Calculated properties

According to rev-vdW-DF2, the band of the Ge-H stretch of GeH3 bonded to Ge (mixed with the Si-H stretch of SiH bonded to three Si; 2 modes per cell) at the reacting site after the step Ge2H6(g) → GeH3* + GeH3* (at two bonded surface atoms (bare Ge and bare Ge)) on otherwise H-saturated Si(110) surface (A_cell = 1.3 nm²) (remark: not checked against measurements; the product may have lower forms) has a surface-normal component of the infrared intensity per cell of 7.2 km/mol. According to DFT (PBEsol), the band of the bend of OH bonded to Si (the higher in wavenumber of 2 such; one mode per cell) at the reacting site before the step O-H* + HfCl4 → O-HfCl3* + HCl on 4H-SiC(0001) passivated with one OH group per surface silicon (A_cell = 1.0 nm²) (remark: not checked against measurements; an idealized termination; rough, from few k-points) has a per-cell infrared absorption intensity summed over x and y in the surface plane of 1500 km/mol. At the rev-vdW-DF2 level, the band of the scissor of NH2 bonded to Hf and Si (mixed with the scissor of NH2 bonded to Hf; scissor of NH2 bonded to Si; 2 modes per cell) at the reacting site before the step N-H* + N-Hf(NH2)3* → (N)2Hf(NH2)2* + NH3 (earlier: HfCl4 binds at N-H and loses Cl as HCl, then NH3 replaces the grafted group's Cl with NH2, releasing HCl (three times)) on β-Si3N4(0001) with 6.0 NH2 and 6.0 NH per nm² (1.5 nm² cell) (remark: not checked against measurements) shows a surface-normal component of the infrared intensity per cell of 2.9 km/mol. According to r2SCAN+rVV10, the band of the C-H stretch of CH bonded to two C and two Mo (the lower in wavenumber of 2 such; one mode per cell) at the reacting site after the step aniline → NHPh* + H* (aniline dissociates at a bond to H) on pristine Mo(110) (A_cell = 1.1 nm²) (remark: not checked against measurements; the product may have lower forms) has a surface-normal component of the infrared intensity per cell of 0.0 km/mol. According to rev-vdW-DF2, the band of the antisymmetric C-H stretch of CH3 bonded to Ir (2 modes per cell) at the reacting site after the step SiMe3* → SiMe2* + Me* (earlier: SiMe3(NMe2) dissociates at its bond to NMe2) on pristine Ir(111) (A_cell = 1.0 nm²) (remark: not checked against measurements; the product may have lower forms) has a surface-normal component of the infrared intensity per cell of 0.3 km/mol. According to DFT (PBEsol), the band of the skeletal bend at Ga bonded to five O (mixed with the bend of OH bonded to Ga and In; Ga-O stretch of O bonded to two Ga and Zn; one mode per cell) at the reacting site after the step O-GaMe2* + H2O → O-GaMe(OH)* + CH4 (earlier: GaMe3 binds at O-H and loses Me as CH4) on a-InGaZnO4 surface at a coverage of 6.9 OH/nm² (A_cell = 1.2 nm²) (remark: not checked against measurements; one small patch, and a learned potential made the glass; the product may have lower forms; rough, from few k-points) has a per-cell infrared absorption intensity summed over x and y in the surface plane of 56 km/mol. According to DFT (PBEsol), the band of the Hf-Cl stretch of Cl bonded to Hf (mixed with the antisymmetric Hf-O stretch of OH bonded to two Hf; Hf-O stretch of OH bonded to two Hf; 2 modes per cell) at the reacting site before the step O-H* + O-HfCl3* → (O)2HfCl2* + HCl (earlier: HfCl4 binds at O-H and loses Cl as HCl) on amorphous HfO2 with 6.7 OH per nm² (1.2 nm² cell) (remark: not checked against measurements; one small patch, and a learned potential made the glass; less sure, as it couples to atoms that were held) has a surface-normal component of the infrared intensity per cell of 1.9 km/mol. According to DFT (PBEsol), the band of the O-H stretch of OH bonded to three Mg (2 modes per cell) at the reacting site after the step O-H* + Hf(NMe2)4 → O-Hf(NMe2)3* + HNMe2 on hydroxylated MgO(111), with 13.1 bridging OH per nm² (A_cell = 0.9 nm²) (remark: not checked against measurements; the product may have lower forms) has a surface-normal component of the infrared intensity per cell of 8.4 km/mol. According to rev-vdW-DF2, the band of the Hf-Cl stretch of Cl bonded to Hf (one mode per cell) at the reacting site before the step O-HfCl3* + H2O → O-HfCl2(OH)* + HCl (earlier: HfCl4 binds at O-H and loses Cl as HCl) on hydroxylated monoclinic ZrO2(-111), with 4.5 bridging OH per nm² (1.3 nm² cell) (remark: not checked against measurements; less sure, as it couples to atoms that were held) has a surface-normal component of the infrared intensity per cell of 11 km/mol. According to DFT (PBEsol), the band of the antisymmetric C-H stretch of CH3 bonded to C (4 modes per cell) at the reacting site after the step O-HfCl3* + iPrOH → O-HfCl2(OiPr)* + HCl (earlier: HfCl4 binds at O-H and loses Cl as HCl) on low-cristobalite SiO2(101) (single-silanol coverage: 4.9 nm⁻²) (A_cell = 1.6 nm²) (remark: not checked against measurements; another conformer than in r2SCAN+rVV10; the product may have lower forms; rough, from few k-points) has a per-cell infrared absorption intensity summed over x and y in the surface plane of 36 km/mol. According to rev-vdW-DF2, the band of the C-C stretch of CH3 bonded to C (one mode per cell) at the reacting site before the step Et* + H* → C2H6 (earlier: C2H6 dissociates at a bond to H) on pristine Ru(0001) (A_cell = 1.0 nm²) (remark: not checked against measurements) has a surface-normal component of the infrared intensity per cell of 0.6 km/mol. At the DFT (PBEsol) level, the band of the in-plane vibration of H bonded to three Rh (the higher in wavenumber of 2 such; one mode per cell) at the reacting site after the step H2O → OH* + H* (H2O dissociates at a bond to H) on pristine Rh(111) (A_cell = 1.0 nm²) (remark: not checked against measurements; the product may have lower forms) shows a surface-normal component of the infrared intensity per cell of 0.0 km/mol. According to rev-vdW-DF2, the band of the bend of CH bonded to two C and Co (mixed with the bend of CH bonded to two C; the 2nd highest in wavenumber of 3 such; 2 modes per cell) at the reacting site after the step aniline → NHPh* + H* (aniline dissociates at a bond to H) on pristine Co(0001) (A_cell = 0.8 nm²) (remark: not checked against measurements; the product may have lower forms) has a surface-normal component of the infrared intensity per cell of 0.2 km/mol. At the DFT (PBEsol) level, the band of the S-H stretch of weakly hydrogen-bonded SH bonded to Ge (the higher in wavenumber of 2 such; one mode per cell) at the reacting site after the step S-H* + Hf(NMe2)4 → S-Hf(NMe2)3* + HNMe2 on dimerized Ge(100)-(2×1) slab with one Ge–SH and one Ge–H bond per dimer (all Ge–SH on the same side of the row) (A_cell = 1.3 nm²) (remark: not checked against measurements; the product may have lower forms; rough, from few k-points) shows a per-cell infrared absorption intensity summed over x and y in the surface plane of 300 km/mol. According to DFT (PBEsol), the band of the rock of CH3 bonded to N (mixed with the rock of CH3 bonded to C; the higher in wavenumber of 2 such; 3 modes per cell) at the reacting site after the step Si-H* + Hf(NEtMe)4 → Si-Hf(NEtMe)3* + HNEtMe on H/Si0.5Ge0.5(100)-(2×1) with two H per dimer (one on each atom) (A_cell = 1.2 nm²) (remark: not checked against measurements; one random arrangement of the alloy; the product may have lower forms) has a surface-normal component of the infrared intensity per cell of 21 km/mol. At the DFT (PBEsol) level, the band of the O-H stretch of hydrogen-bonded OH bonded to two Al (one mode per cell) at the reacting site after the step O-H* + Ru(EtCp)2 → O-Ru(EtCp)* + EtCpH on hydroxylated α-Al2O3(0001), with 15.3 bridging OH per nm² (1.4 nm² cell) (remark: not checked against measurements; the product may have lower forms) shows a surface-normal component of the infrared intensity per cell of 0.4 km/mol.